Calculated properties

harmonic transition-state theory on optB88-vdW//rev-vdW-DF2 predicts that the surface reaction CH3CH2I_ads → CH2CH2I_ads + H_ads on Rh(111) with 6.0 × 10¹⁴ cm⁻² of preadsorbed Cl (lateral cell area: 1.01 nm²) (remark: the same calculation in rev-vdW-DF2 missed its lab check on clean surfaces' barriers) has a decadic logarithm of the forward rate coefficient in s⁻¹ at 200 °C of 0.1, a decadic logarithm of the forward rate coefficient in s⁻¹ at 300 °C of 2.1, a decadic logarithm of the forward rate coefficient in s⁻¹ at 400 °C of 3.6 and a log10 of the site-normalized backward rate constant in s⁻¹ at unit coverages, 300 °C of 8.7. harmonic transition-state theory on r²SCAN+rVV10//rev-vdW-DF2 predicts that the reaction Ir(C2H4)2(acac)* → Ir(CH3C(O)CC(CH3)O)(C2H4)2* + H* on Ir(111) precovered with 5.6 CO per nm² (1.61 nm² cell, acac: acetylacetonate) (remark: the same calculation in rev-vdW-DF2 missed its lab check on clean surfaces' barriers; the barrier may be too high, as the path starts above the reactants' lowest state; may be too fast, as any rise to the separated fragments isn't counted) has a decadic logarithm of the forward rate coefficient in s⁻¹ at 200 °C of 5.5, a decadic logarithm of the forward rate coefficient in s⁻¹ at 300 °C of 6.7, a decadic logarithm of the forward rate coefficient in s⁻¹ at 400 °C of 7.6 and a log10 of the reactive sticking probability at 300 °C, assuming no blocking by the layer of 0.0. harmonic transition-state theory on r²SCAN+rVV10//rev-vdW-DF2 gives the dissociation step *CH3OH → *CH3 + *OH on O/Mo(110) with 8.0 O atoms per nm² already on the surface (lateral cell area: 1.12 nm²) (remark: the same calculation in rev-vdW-DF2 missed its lab check on clean surfaces' barriers) a decadic logarithm of the forward rate coefficient in s⁻¹ at 200 °C of 3.1, a decadic logarithm of the forward rate coefficient in s⁻¹ at 300 °C of 5.0, a decadic logarithm of the forward rate coefficient in s⁻¹ at 400 °C of 6.4 and a log10 of the site-normalized backward rate constant in s⁻¹ at unit coverages, 300 °C of -8.2. harmonic transition-state theory on optB88-vdW//rev-vdW-DF2 predicts that CH3CH(CH3)OH* dissociation to CH3C(CH3)OH* and H* on the PhEt-covered Ru(0001) surface (1.3 PhEt/nm²) (1.59 nm² cell, PhEt: ethylbenzene) (remark: the same calculation in rev-vdW-DF2 missed its lab check on clean surfaces' barriers; may be too fast, as any rise to the separated fragments isn't counted) has a decadic logarithm of the forward rate coefficient in s⁻¹ at 200 °C of 4.5, a decadic logarithm of the forward rate coefficient in s⁻¹ at 300 °C of 5.8 and a decadic logarithm of the forward rate coefficient in s⁻¹ at 400 °C of 6.8.